Compound, System, Theory, Remark, E_upright/heaped − E_flat [eV]
Al_2 on β-Si3N4(10-10) (4.5 NH2 nm⁻² and 4.5 NH nm⁻²), unreacted adsorbed state, HSE06+D3(BJ)//r2SCAN+rVV10, the same calculation in r2SCAN+rVV10 missed its lab check; may include a change of the surface itself; an atom lies within the surface, 0.26
"cluster of 2 magnesium atoms on a silanized, (101)-oriented α-cristobalite SiO2 substrate with 2.4 trimethylsilyloxy and 2.4 OH groups per square nanometre", unreacted adsorbed state, r2SCAN+rVV10, this method missed its lab check; an atom lies within the surface, -0.07
Mg4 on θ-TaN(0001) terminated by a full NH layer in place of the next N, unreacted adsorbed state, DFT (PBEsol), the same calculation in r2SCAN+rVV10 missed its lab check; rests on an intact structure that is metastable against reacting with the surface; an idealized termination, -0.12
iron cluster (n = 3) on a bare RuO2(110) substrate, unreacted adsorbed state, r2SCAN+rVV10, this method missed its lab check; rests on an intact structure that is metastable against reacting with the surface; the slab's magnetism may be an artefact, 1.97
Al_4 cluster on the bare buckled-dimer Si(100) surface in its p(2×2) cell, unreacted adsorbed state, DFT (PBEsol), the same calculation in r2SCAN+rVV10 missed its lab check, 1.88